DFT results

Ba$_{5}$Nb$_{4}$O$_{15}$ (space group #164), Co$_{Nb}$ center (3-fold site), 1 in 4
functional: HSE06
calculated energy gap between occupied and unoccupied states: 0.309 eV
net spin magnetic moment per cell: 2 μB
maximum local spin moment: 1.264 μB